RPBE//r²SCAN+rVV10 predicts that the reaction AlCH3(g) → AlCH3* (adsorption of a growth species) on InN (0001) growth surface, 2×2, with N adatoms and H surface coverage (1.30 nm² cell) (remark: not checked against measurements; a bond of the slab itself opens) has an adsorption energy E_ads (negative if bound) of -2.76 eV.
rev-vdW-DF2 gives the band of the C-H stretch of CH3 bonded to N (one mode per cell) at the reacting site after the step Hf-O-H* + SiH(NMe2)3 → Hf-O-SiH(NMe2)2* + HNMe2 (earlier: HfCl4 binds at O-H and loses Cl as HCl, then H2O replaces the grafted group's Cl with OH, releasing HCl (three times)) on α-cristobalite SiO2(101) surface with 4.9 single silanol groups per nm² (1.6 nm² cell) (remark: such values missed their lab check in r2SCAN+rVV10; the product may have lower forms) a harmonic vibrational frequency of 2956 cm-1.
HSE06 on r²SCAN geometries gives a Ga atom (bonded to 5 O; 2.99 Å from the defect) at interstitial H (charge +1; as a hydroxyl; nearest metals Ga at 2.4 Å, Ga at 2.5 Å, In at 2.7 Å, Ga at 2.9 Å and Ga at 3.0 Å) in In-Ga-Zn oxide (amorphous, 2:3:1 metal atomic ratio) (remark: such values missed their lab check; a learned potential made the glass) a ⁷¹Ga quadrupole coupling C_Q (eQV_zz/h) of 19.6 MHz.
r²SCAN molecular dynamics predicts that the recoil ejection of Zn(SH) from the surface of zinc-blende ZnS(110), with one H2S for each top Zn, a third of them split into SH and H (kick along the outward normal to the group Zn(SH) as a whole, which has 3 Zn-S bonds to the surface and whose Zn lies 2.71 Å below the highest atom, 1.22 nm² cell at 0 K, one trajectory after a recoil of 10.83 eV) has a Zn(SH) center-of-mass kinetic energy along the surface normal at 12.85 fs of 10.27 eV, a Zn(SH) center-of-mass kinetic energy along the surface normal at 22.99 fs of 9.45 eV, a Zn(SH) center-of-mass kinetic energy along the surface normal at 35.73 fs of 8.28 eV, a Zn(SH) center-of-mass kinetic energy along the surface normal at 48.92 fs of 7.08 eV, a Zn(SH) center-of-mass kinetic energy along the surface normal at 62.12 fs of 6.00 eV and a Zn(SH) center-of-mass kinetic energy along the surface normal at 77.52 fs of 4.92 eV.
r2SCAN meta-GGA gives Ge on Si's site near the interface of pseudomorphic Si0.75Ge0.25 on Si(001) (3.4 Å into the Si from interface 1, at a site bonded to 4 Si) (remark: one site in one model; shallow levels aren't counted) a defect charge q stable over the whole Si0.75Ge0.25 bandgap of 0.00 e.
r²SCAN with semicore states predicts that a Zn atom (bonded to 4 O at 1.88 to 2.04 Å) in In-Ga-Zn oxide (amorphous, 4:1:1 metal atomic ratio) (defect-free, quenched sample 7) (remark: such values missed their lab check; a learned potential made the glass) has a ⁶⁷Zn quadrupolar coupling constant C_Q of 27.2 MHz.
HSE06 on r²SCAN+rVV10 geometries predicts that wurtzite Al0.75Sc0.25N with carbon and oxygen impurities occupying 2.08% and 2.08% of the anion sublattice, respectively (stress-free, one quasi-random Al36Sc12CN46O cell, uniform polarization reversal through the layered hexagonal structure) has a theoretical bandgap energy (at the transition state) of 2.8 eV.
r²SCAN ΔSCF gives the Se–H complex (Se_As–H_i) in cubic gallium(III) arsenide (charge 0, atom: Ga with 1 H at 1.62 Å and 3 As at 2.42 Å, 1.6 Å from the defect) (remark: such values missed their lab check, which had only other elements; one k-point can split like atoms by about 0.3 eV) a binding-energy shift of the Ga 2p photoemission peak from its position in the defect-free material of -0.45 eV, an initial-state contribution to the Ga 2p core-level shift relative to the perfect crystal of -0.43 eV and a ΔEB(Ga 2p) due to final-state effects (vs. the pristine host) of -0.02 eV.
LAK on r²SCAN geometries gives a Ga atom (bonded to 4 O; 2.49 Å from the defect) at interstitial H (charge +1; as a hydroxyl; nearest metals Ga at 2.3 Å, Ga at 2.5 Å, Ga at 2.5 Å, Ga at 2.7 Å and Zn at 2.8 Å) in amorphous Ga-Zn-O with Ga:Zn = 2:1 (remark: such values missed their lab check; a learned potential made the glass; includes a lasting rearrangement of the glass) a ⁷¹Ga quadrupole coupling C_Q (eQV_zz/h) of 6.6 MHz.
r²SCAN molecular dynamics predicts that one impact of a neutral 15 eV Ar atom on freestanding 1LG (incident along the normal, on a line that passes 1.10 Å from C at the top and 1.11 Å from C at the top, slab at 0 K) (remark: one trajectory, not a mean) has a final KE of the retained atoms (t = 152 fs) of 8.59 eV, a change in potential energy ΔU at the end of the trajectory, t = 152 fs of 4.11 eV and an energy dissipated by the damping representing the surrounding solid by the end of the 152 fs run of 0.94 eV.
optB88-vdW//rev-vdW-DF2 predicts that SiH3SiHSiH3 adsorbed on Si-terminated Mo3Si(110) precovered with 14.8 F per nm² (1.35 nm² cell) (remark: the same calculation in rev-vdW-DF2 missed its lab check on clean surfaces; the surface itself rearranges; the layer rearranges into a lower form than its reference; an adsorbate has partly split; may include a further rebuilding of the surface) has a coverage-induced change in adsorption energy from the clean surface (positive if weaker) of 1.99 eV.
r²SCAN on HSE06 geometries predicts that In at the Hf position (In_Hf) in ferroelectric orthorhombic hafnia (charge -2, spin 1/2, about C1 symmetry) (remark: this charge is never the stable one; the electron may be partly the host's own) has a total hafnium spin population of 0.17 electrons, a total indium spin population of 0.40 electrons and a total oxygen spin population of 0.43 electrons.
DD-PBE0 on HSE06 geometries gives Br at the O position (Br_O) in cubic indium(III) oxide (charge +2, spin 1/2, about C1 symmetry, nucleus: In with 4 O at 2.05 to 2.13 Å and 1 Br at 2.48 Å, 2.54 Å from the atom with the most spin) (remark: the isotropic part lacks core polarization) a Fermi contact hyperfine parameter a of ¹¹⁵In of -15.4 MHz and an anisotropic ¹¹⁵In hyperfine interaction constant b (A∥ = a + 2b) of -2.21 MHz.
PBEsol on HSE06 geometries predicts that Se at the O position (Se_O) in beta-gallium(III) oxide (charge +3, spin 1/2, on the O site with 3 Ga at a mean 1.91 Å, about C1 symmetry, nucleus: O with 3 Ga at 1.85 to 1.97 Å, 2.95 Å from the atom with the most spin) (remark: this charge is never the stable one) has a ¹⁷O hyperfine coupling (Axx + Ayy + Azz)/3 of -14.8 MHz, a ¹⁷O anisotropic hfi parameter (A∥ − a)/2 of -9.38 MHz, a CQ(¹⁷O) of 5.75 MHz and a net spin within the atom's Voronoi cell of 0.062 electrons.
r²SCAN+rVV10 predicts that the reaction SnH3* + H* → SnH2* + H2(g) (elimination from an adsorbed fragment; the group's H leaves with the other site's H) at two bonded surface atoms (Si-SnH3 and Si-H) on otherwise H-covered Si(110) (1.25 nm² cell) has a hydrogen-hydrogen distance at the transition state for the bond the reaction forms of 0.80 Å, a saddle-point distance R(Sn···H) of the bond broken in the reaction of 2.38 Å and a saddle-point distance R(Si···H) of the bond broken in the reaction of 2.30 Å.
PBEsol + non-self-consistent spin-orbit coupling on rescaled r²SCAN geometries predicts that a freestanding NW (wire axis ∥ [010], D = 0.57 nm) of palladium monosilicide in Pnma (6 atoms per repeat, as Pd3Si3) has a Fermi-level DOS per atom of 0.484 states/(eV atom).
HSE06 on r²SCAN geometries predicts that F-43m InSb containing 4.5×10²⁰ cm⁻³ of Sc_In defects (3.12% of In sites) (periodic array of neutral dopants, at the undoped r2SCAN+rVV10 lattice, no spin-orbit coupling) (remark: not checked against measurements) has a no. of free carriers per dopant (host conduction or valence band) of 0.00, a theoretical undoped host band gap of 0.317 eV and a theoretical gap between occupied and unoccupied bands of the doped supercell at the sampled k-points of 0.479 eV.
r2SCAN meta-GGA predicts that the rearranged defect that replaces one Al with C in platinum dialuminide in Fm-3m has an off-site displacement of C relative to the nearest Pt site of the defect-free lattice of 0.75 Å.
r²SCAN+rVV10 gives Zn ad-cluster of 4 atoms on a freestanding MoS2 sheet one layer thick, lacking one in 16 of its top S atoms (lowest heaped or upright form) a shortest Zn-Zn bond length in the cluster of 2.35 Å, a minimum distance to surface S atoms of 2.50 Å, a qB(cluster) of 0.84 e, a net spin magnetisation of the cluster by Hirshfeld partitioning of 0.2 Bohr magnetons and an adhesion energy relative to the free cluster frozen in its supported geometry (positive = bound) of 3.90 eV.
r²SCAN+rVV10 predicts that a C atom (in C2H6Al; bonded to 3 H and Al, and to Pd of the surface) of the adsorbed product of the step AlMe3 → AlMe2* + Me* on clean Pd(111) (coverage 0.95 per nm²) (remark: the product may have lower forms) has a length of the shortest carbon–hydrogen bond of 1.09 Å, a largest bonded C–H distance of 1.10 Å, a bond length d(C-Al) of 2.33 Å, an interatomic distance of the C-Pd bond (adsorbate to substrate) of 2.13 Å and a height along the surface normal, measured from the adsorbate-free slab's topmost heavy atom of 2.3 Å.
LDA on r²SCAN+rVV10 geometries gives a free-standing ZrO2 slab (parent phase: tetragonal P42/nmc, orientation: (001), cation layers: 6) (indexed on a 3.6 × 3.6 × 5.2 Å cell, with 1 × (O replaced by NH) on each face per 26 Å² cell) (remark: not checked against measurements; the bare film is only metastable) an E_sub per O replaced by NH (referenced to the clean slab, NH3 consumed, H2O formed, negative if favored) of 0.992 eV.
LAK on r²SCAN geometries predicts that a Ga atom (bonded to 4 O; 3.17 Å from the defect) at an O vacancy (charge +2; the missing O was bonded to 2 In and 2 Ga; nearest metals Ga at 2.0 Å, Ga at 2.1 Å, In at 2.4 Å, In at 2.5 Å and Ga at 3.2 Å) in amorphous In-Ga oxide (In:Ga = 1:1) (remark: such values missed their lab check; a learned potential made the glass) has a ⁷¹Ga quadrupole coupling C_Q (eQV_zz/h) of 12.6 MHz.
RPBE at r²SCAN's lattice predicts that the Cu–Li complex (Cu_Zn–Li_i) in zincite (zinc(II) oxide) (charge +1, C1 symmetry) has a smallest bond length r(Li–O) at the defect centre of 1.901 Å.
HSE06 on r²SCAN geometries predicts that an O atom (bonded to 3 In; 3.53 Å from the defect) at an O vacancy (charge 0; the missing O was bonded to 2 In, 1 Ga and 1 Zn; nearest metals Zn at 1.5 Å, Ga at 1.6 Å, In at 2.7 Å, In at 2.7 Å and Zn at 3.2 Å) in In-Ga-Zn oxide (amorphous, 2:1:2 metal atomic ratio) (remark: such values missed their lab check; a learned potential made the glass) has a nuclear quadrupole coupling constant C_Q of ¹⁷O of 4.23 MHz.
r2SCAN meta-GGA gives an O atom (bonded to 4 Zn; 3.29 Å from the defect) at an O vacancy holding one H (charge +1; as H on metal; the missing O was bonded to 4 Zn; nearest metals Zn at 1.9 Å, Zn at 2.0 Å, Zn at 2.0 Å, Zn at 3.0 Å and Zn at 3.5 Å) in amorphous In-Zn-O with In:Zn = 1:3 (remark: such values missed their lab check; a learned potential made the glass) a nuclear quadrupole coupling constant C_Q of ¹⁷O of 1.38 MHz and an electric field gradient asymmetry parameter of 0.23.
transition-state theory on HSE06-D3(BJ)//r²SCAN+rVV10 with a ωB97M-V cluster correction predicts that the etch step (*Ge)GeH2(OH) + H2O(g) → *GeH + GeH2(OH)2(g) (H2O breaking the last Ge-Ge back bond) on H-terminated Ge(111) (one H per surface Ge atom) (1.25 nm² cell) (remark: r2SCAN+rVV10 missed its lab check on barriers) has a log₁₀[r(1 Torr, 25 °C)/s⁻¹] for reaction from the gas phase (r per free site) of -21.7, a log₁₀[r(1 Torr, 250 °C)/s⁻¹] for reaction from the gas phase (r per free site) of -11.4, a log₁₀[r(1 Torr, 600 °C)/s⁻¹] for reaction from the gas phase (r per free site) of -5.9, a log10 of the rate constant in s⁻¹ for reaction from the adsorbed state at 25 °C of -16.5, a log10 of the rate constant in s⁻¹ for reaction from the adsorbed state at 250 °C of -4.6 and a log10 of the rate constant in s⁻¹ for reaction from the adsorbed state at 600 °C of 1.7.
rev-vdW-DF2 on r²SCAN+rVV10 geometries gives the reaction Ge-Se + H2S → Ge-SH + H-Se of one molecule with one Ge-Se bond in GeSe2 in the amorphous state (at one 2.4 Å bond picked for a low transition state, with the attacked Ge bonded to 4 Se, and the leaving Se to 2 Ge at an angle of 81° to the bond) (remark: barely checked against measurements; a learned potential made the glass; probably about 0.2 eV too low, to judge by coupled cluster on molecules) an energy of the transition state with respect to the separated reactants (free molecule and glass) of 0.51 eV and a barrier to reaction from the molecule's energetically most favourable state beside the bond of 0.97 eV.
RPBE at r²SCAN's lattice gives Si on Ge's site next to interstitial H in rutile GeO2 in P42/mnm (charge +1, Cs symmetry, local vibrational mode: the 3rd highest of 4, a bend or wag of H across its bond to O) a harmonic frequency of 954 cm-1.
r²SCAN+rVV10 gives (Mg, Si) co-doped layered hexagonal GaN with 8.33% Mg and 8.33% Si on the cation sites, layers held flat (clamped to the wurtzite phase's (0001) plane at +2% biaxial strain, one quasi-random Ga40Mg4Si4N48 cell) an effective coordination number around Ga of 3.3, an average bond length of Ga of 1.895 Å, an effective coordination number around Mg of 3.7, an average bond length of Mg of 2.000 Å, an effective coordination number around Si of 3.7 and an average bond length of Si of 1.774 Å.
HSE06 hybrid DFT predicts that C_O with added H near the a-HfO2/a-InGaZnO4 interface (0.9 Å into the amorphous InGaZnO4 from interface 1) (remark: one site in one model; one charge is only metastable; includes a wider rearrangement of the stack; an unsure charge correction; this method missed its lab check) has an ε(+3/+2) − E_VBM, a-InGaZnO4 of 5.10 eV.
r²SCAN+rVV10 on r²SCAN geometries predicts that (111) cleavage with He occupying interstitial sites on the fracture plane in iridium in Fm-3m (3.91 He per nm² or 1 per 4 primitive cells of the plane, neutral cell, cut between atomic planes 2.22 Å apart) (remark: not checked against measurements) has a change in rigid work of separation per He atom relative to the pure crystal of -3.62 eV, a maximum traction under rigid separation (estimated at the r2SCAN peak-traction opening) of 24.8 GPa and a relative change in maximum cleavage stress with respect to the pristine crystal, estimated at the separation where the r²SCAN traction peaks of -45.0 %.
RPBE on rescaled r²SCAN geometries predicts that a pair of substitutional silicon (replacing aluminum) and interstitial oxygen atoms in ruthenium aluminide in Pm-3m (CsCl type structure, 108-site supercell, 1.74 Å apart, sharing no host neighbours, O beside 1 Al and 4 Ru) (remark: not checked against measurements) has an E_bind (> 0 attractive, < 0 repulsive) of -0.317 eV.